Computed values

formula	space group	case	method	remark	result
gas-phase dissociative ionization e⁻ + AlCl(NEtMe) → Al(NEtMe) + Cl⁺ + 2 e⁻	-	-	ωB97M-V//ωB97X-D3(BJ)	not checked against measurements	thermodynamic energy threshold E_thr at 0 K 16.18 eV
CoSi	P213	freestanding 0.44-nm-thick (100)-oriented thin film, 8 atomic layers, both faces Co/Si-terminated and cut 1.32 Å above the next Co/Si layer	PBEsol on rescaled r²SCAN geometries	this method missed its lab check on elements' work functions	work function 4.82 eV
gaseous ZnCl	-	-	PBE0-D3(BJ)	-	interatomic distance between the central zinc atom and the chlorine atom of the ligand 2.141 angstrom; q_IAO of the central Zn 0.76 e; q_Bader(Zn), central atom 0.58 e
MgO	-	substitutional N on the O site, in its lowest form at each charge	HSE06 hybrid DFT	the supercell may bias an open shell's anisotropy; not checked against measurements	lowest principal elastic dipole moment at charge +1 and E_F = E_v (positive sign: defect expands the lattice) 2.3 eV; P_2 (principal elastic dipole components ordered P_1 ≤ P_2 ≤ P_3, positive = expansive), q = +1, E_F = E_VBM 2.3 eV; largest elastic dipole eigenvalue at charge +1, Fermi energy at the valence-band maximum (positive if the lattice expands) 9.2 eV
reaction Mo((CH3)3CN)(N(CH3)2)2* → Mo(N(CH3)2)2* + (CH3)3CN* on Si-terminated tetragonal MoSi2(112)	-	-	RPBE//rev-vdW-DF2	this method puts whole depositions too far uphill	energy change of the surface reaction, each species adsorbed on its own -0.63 eV
Ru(0001) with a quarter monolayer of atomic oxygen adsorbed at hcp hollows in a (2×2) arrangement	-	O atom (bonded to C and Hf, and to Ru of the surface; one of 2 alike) of intact adsorbed Hf(OMe)4, coverage 0.99 per nm²	r²SCAN ΔSCF on r²SCAN+rVV10 geometries	not checked against measurements	core-level O 1s binding-energy shift (relative to O bonded to C and Hf in gaseous Hf(OMe)4, after adding the adsorbate-free surface's work function) -0.82 eV; initial-state part of the O 1s shift (relative to O bonded to C and Hf in gaseous Hf(OMe)4, after adding the adsorbate-free surface's work function) 1.78 eV; final-state (screening) part of the O 1s shift (relative to O bonded to C and Hf in gaseous Hf(OMe)4, after adding the adsorbate-free surface's work function) -2.60 eV
SF6 adsorption complex on fully NH-terminated TiN(111), the NH sitting in the following N layer positions	-	coverage 1.08 per nm², intact	r²SCAN+rVV10	an idealized termination; at best metastable, as a reacted form is lower in r2SCAN+rVV10	closest nonbonded contact between adsorbate F and surface H 2.46 angstrom; maximum adsorption-induced S–F bond length change 0.044 angstrom
β-Si3N4	-	substitutional C on the N site, charge 0, spin 1/2, on the N site with 3 Si at a mean 1.73 Å, about C3h symmetry, nucleus: N with 3 Si at 1.73 Å, 5.79 Å from the atom with the most spin, mean of 2 alike	PBEsol on HSE06 geometries	-	isotropic hyperfine parameter A_iso of ¹⁴N 0.32 MHz; b(¹⁴N) in A∥ = a + 2b 0.32 MHz; quadrupolar coupling constant C_Q for nitrogen-14 -2.10 MHz; net unpaired spin inside the atomic Voronoi polyhedron 0.006 electrons
polar orthorhombic (Pca21) HfO2 with Y on 6.25% of the cation sites and compensating vacancies on 1.56% of the O sites, with the dopants filling adjacent cation planes in turn, normal to the polar phase's c axis	-	stress-free, Hf30Y2O63 cell, single domain, axis 1 the long one and 3 along the polarization as counted from fluorite	DFT (PBEsol)	not checked against measurements	elastic constant C11 377 GPa; elastic constant C22 383 GPa; elastic constant C33 374 GPa; elastic constant C23 128 GPa; elastic constant C13 117 GPa; elastic constant C12 151 GPa
ionization equilibrium [Zn(C3H3O4)(H2O)5]⁺ ⇌ H⁺ + [Zn(C3H2O4)(H2O)4] + H2O in aqueous media	-	ligand, in any protonation state: malonate	ωB97M-V/SMD//B3LYP-D4 with no outer waters and a literature proton hydration energy	this method missed its lab check; the method's mean absolute error on like measurements is 4.1 log units	−log₁₀ K_a (T = 25 °C) -0.7; standard Gibbs free energy change for the reaction at 25 °C -3.9 kJ/mol
amorphous 1:3:2 indium-gallium-zinc oxide	-	O atom (bonded to 2 In, 1 Ga and 1 Zn at 1.89 to 2.30 Å), defect-free, quenched sample 4	r2SCAN meta-GGA	such values missed their lab check; a learned potential made the glass; the sign means little, as η is near 1	oxygen-17 quadrupolar coupling C_Q -2.34 MHz; EFG tensor asymmetry 0.98
ZrO2:La,Ge (P21/c monoclinic), La on 6.25% and Ge on 3.12% of cation sites, compensating vacancies on 1.56% of O sites	-	stress-free, one quasi-random Zr29La2GeO63 cell	r²SCAN+rVV10	-	mean Bader charge on La atoms 2.15 e; mean Bader charge on Zr atoms 2.68 e; mean Bader charge on Ge atoms 2.46 e; mean Bader charge on O atoms -1.34 e
aqueous cleavage of the Si-H bond of Si(SiH3)(NH2)(OH)-H (a cluster model of silicon with nitrogen) by OH⁻	-	3 further explicit waters, etchant at 1 mol/L, associative path	LC-ωPBE-D3(BJ)/SMD//B3LYP-D4	this method missed its lab check	ΔG_RC relative to isolated reactants (T = 25 °C) 0.0 kJ/mol; activation free energy ΔG‡ from the isolated reactants to TS1 at 25 °C (H transfer with formation of the Si-O bond) 46.7 kJ/mol; ΔG_IM relative to the sum of the isolated reactants (adduct intermediate, T = 25 °C) 24.1 kJ/mol; TS2 free energy referenced to the infinitely separated reactants (Si–H bond rupture and 2-fold H transfer, 25 °C) 45.6 kJ/mol; Gibbs free energy of the product complex relative to the separated reactants at 25 °C -79.7 kJ/mol
AlN(0001) surface terminated by NH2 on three quarters of the top Al and by NH3 on the remaining quarter	-	MoO2Br2 adsorbed, 1.00 nm² cell, gas at 10 Pa	transition-state theory on rev-vdW-DF2//r²SCAN+rVV10	not checked against measurements; includes a surface proton's move; the polar slab has an unscreened field	log10 of the fractional coverage of physisorbed or chemisorbed intact molecules in equilibrium with the gas at 250 °C, not counting reactions -10.5
MoCl4 on B-precovered Mo(110) (23.2 B/nm²)	-	1.12 nm² cell	rev-vdW-DF2	this method missed its lab check on clean surfaces; an adsorbed state may be short-lived; it may split as it lands	change in adsorption energy relative to the clean surface (positive = weaker binding) 1.88 eV
amorphous Al2O3	-	one Ar atom, at one cell's lowest site, centred 2.48 Å from the nearest atom of the undisturbed glass, closest contact Ar to O 2.66 Å	r²SCAN on r²SCAN+rVV10 geometries	not checked against measurements; a learned potential made the glass; bonds of the glass change; counted from a lower form of the glass	binding energy of the dissolved species in the host (free gas as zero, negative if bound) 1.66 eV
MoSi2-type Ti2Zn	-	-	RPBE + Boltzmann transport with electron-phonon scattering	the same calculation in r2SCAN missed its lab check on Hall coefficients for a constant mean free path	ordinary R_H (B ∥ a, B → 0, 295 K) -1.11 ×10⁻¹⁰ m³/C; low-field ordinary R_H (295 K, H ∥ c) -0.394 ×10⁻¹⁰ m³/C; ordinary Hall coefficient R_0 in the weak-field limit at 295 K, averaged over directions (negative for electron-like carriers) -0.870 ×10⁻¹⁰ m³/C; phonon-limited Hall mobility at 295 K from direction-averaged transport coefficients 1.6 cm²/(V s)
a free-standing (112) film of 8 cation layers cut from tetragonal (P42/nmc) ZrO2	-	indexed on a 3.6 × 3.6 × 5.2 Å cell, at +1.5% biaxial strain, bare	r²SCAN+rVV10	this method missed its lab check; it may have no barrier to the lower form; only metastable	interlayer relaxation between cation layers 1 and 2 relative to the bulk (numbered from the surface, averaged over both faces) -9.1 %; interlayer relaxation between cation layers 2 and 3 relative to the bulk (numbered from the surface, averaged over both faces) 2.9 %; interlayer relaxation between cation layers 3 and 4 relative to the bulk (numbered from the surface, averaged over both faces) -2.1 %; interlayer relaxation between cation layers 4 and 5 relative to the bulk (numbered from the surface, averaged over both faces) 2.3 %
ordered Hf0.5Zr0.5O2	Pc	H-F pair (H_i–F_O), polar orthorhombic phase, Hf and Zr in alternate (001) planes, charge -2, on the O site with 2 Zr at 2.04 to 2.16 Å and 1 Hf at 2.13 Å	r2SCAN meta-GGA	-	QTAIM charge of a single O atom 2.8 Å away from the defect centre -1.34 e; QTAIM charge of a single Hf atom 2.8 Å away from the defect centre 2.60 e; QTAIM charge of a single Zr atom 2.9 Å away from the defect centre 2.38 e; QTAIM charge of a single O atom 2.9 Å away from the defect centre -1.31 e; QTAIM charge of a single O atom 3.0 Å away from the defect centre -1.33 e; QTAIM charge of a single O atom 3.2 Å away from the defect centre -1.34 e
ZrPtAl	P-62m	r2SCAN structure	r²SCAN + spin-orbit coupling + Boltzmann transport with a constant mean free path	the same calculation in r2SCAN missed its lab check; so anisotropic that a polycrystal's value can lie far from the mean	ordinary R_H (B ∥ a, B → 0, 295 K) 4.83 ×10⁻¹⁰ m³/C; low-field ordinary R_H (295 K, H ∥ c) 11.0 ×10⁻¹⁰ m³/C; ordinary Hall coefficient R_0 in the weak-field limit at 295 K, averaged over directions (negative for electron-like carriers) 6.90 ×10⁻¹⁰ m³/C
amorphous SiBCN with 8% H (modelled as Si28B24N54C8H10)	-	reaction Si-N + H2O → Si-OH + H-N of one molecule with one Si-N bond, at one 1.71 Å bond picked as typical, with the attacked Si bonded to 3 N and 1 C, and the leaving N to 1 H and 2 Si at angles of 114° and 128° to the bond	r²SCAN+rVV10	barely checked against measurements; the glass is a bond-switching model; this glass's gap and easiest reactions may be those of defects; probably about 0.2 eV too low, to judge by coupled cluster on molecules; the attacked bond doesn't fully break	TS energy (relative to the isolated molecule and bare glass) 1.51 eV; barrier height from the molecule's lowest-energy configuration adjacent to the bond 2.20 eV
Al adatom on freestanding monolayer 1T-HfSe2	-	-	HSE06 hybrid DFT	a charge is only barely stable; such values missed their lab check	trap level E_t − E_v (2+/1+) 0.08 eV; trap depth E_c − E_t (2+/1+) 1.28 eV; defect level ε(+2/+1) with respect to the vacuum level -6.06 eV
a-InGaZnO4 at a low density of 5.24 g/cm³	-	In atom (bonded to 5 O; to 6 O without the defect; 3.89 Å from the defect) at interstitial H (charge -1; as H on metal; nearest metals Ga at 1.6 Å, In at 2.0 Å, Ga at 2.9 Å, Ga at 3.1 Å and Ga at 3.1 Å)	LAK on r²SCAN geometries	such values missed their lab check, which had only other elements; a learned potential made the glass; usually not the lowest form at this charge	¹¹⁵In nuclear quadrupole coupling constant (C_Q) -255 MHz
a-SiO2 slab with 4.1 surface OH per nm²	-	reaction O-H* + Mo(NMe2)4 → O-Mo(NMe2)3* + HNMe2 (Mo(NMe2)4 = tetrakis(dimethylamido)molybdenum), 1.45 nm² cell	r²SCAN+rVV10	not checked against measurements; one patch of a glass that a learned potential made; the slab has a lower form	ΔE_r for non-interacting reactants going to non-interacting products -1.19 eV
wurtzite ZnO	P63mc	Co on Zn's site, charge +1, spin 2, about Cs symmetry, nucleus: Zn with 4 O at 1.96 to 2.03 Å, 3.23 Å from the atom with the most spin, mean of 2 alike	r²SCAN on HSE06 geometries	-	zinc-67 nuclear quadrupole coupling constant (NQCC) 9.71 MHz; net unpaired spin inside the atomic Voronoi polyhedron 0.006 electrons
an extra Al atom in amorphous Ni60Nb40	-	relaxed from the largest voids, mean over sites	RPBE on r²SCAN geometries	not checked against measurements; a learned potential made the glass	dissolution energy relative to bulk Al -0.33 eV; saddle-point energy of the lowest-barrier hop relative to bulk Al 1.16 eV
single N-for-Al substitution 2.1 Å under the mixed Al–Ni termination of NiAl(110)	-	N relaxes off the site	BEEF-vdW on rescaled rev-vdW-DF2 geometries	the same calculation in rev-vdW-DF2 missed its lab check on pure metals; metastable, as the impurity lies lower away from the site	energy change on replacing one aluminum atom with nitrogen drawn from gaseous NH3 less 3/2 H2, the removed atom going to solid aluminum 3.96 eV; energy of segregation from the corresponding site 4.2 Å deep to this site (negative if favorable) -0.48 eV
interface formed by two C54-structured TiSi2 (001) surfaces separated by a layer of sulfur (6.8 atoms/nm²)	-	listed from the bottom up, close-packed rows parallel, with a the shortest axis and c the longest	r2SCAN meta-GGA	an idealized interface; a lower structure may exist	mean net atomic charge of interlayer S (Bader analysis) -1.28 e; shortest S–Si interatomic distance 2.17 angstrom; shortest S–Ti interatomic distance 2.43 angstrom
loss of F⁻ from AsOF2 on gas-phase electron attachment to leave neutral AsOF	-	-	r²SCAN-D4//ωB97X-D3(BJ)	not checked against measurements	thermodynamic energy threshold E_thr at 0 K -0.60 eV
amorphous 1:3:6 indium-gallium-zinc oxide	-	O atom (of a hydroxyl; neighbours Zn at 1.97 Å (which has 4 O), In at 2.14 Å (5 O); H at 0.970 Å; 0.97 Å from the defect) at interstitial H (charge +1; as a hydroxyl; nearest metals Zn at 2.5 Å, Zn at 2.5 Å, In at 2.7 Å, Ga at 2.9 Å and Zn at 3.0 Å)	LAK on r²SCAN geometries	such values missed their lab check; a learned potential made the glass; the structure isn't a minimum in HSE06; the sign means little, as η is near 1	oxygen-17 quadrupolar coupling C_Q -7.16 MHz; EFG tensor asymmetry 0.98
4H-SiC(0001), with one OH on each top Si atom	-	surface C atom (bonded to 4 Si; 2.3 Å below the surface's top heavy atom; one of 12 alike)	r²SCAN ΔSCF on r²SCAN+rVV10 geometries	an idealized termination	E_B(C 1s) (E_vac = 0, calibrated to one experimental line) 287.61 eV; E_B(C 1s) − E_B(substrate C 1s) -0.05 eV; initial-state component of the C 1s binding energy shift with respect to the substrate line -0.25 eV; ΔBE_final(C 1s) vs. substrate peak 0.20 eV
loss of H⁻ from ZrHF3 on gas-phase electron attachment to leave neutral ZrF3	-	-	PBE0-D3(BJ)//ωB97X-D3(BJ)	not checked against measurements	thermodynamic energy threshold E_thr at 0 K 2.42 eV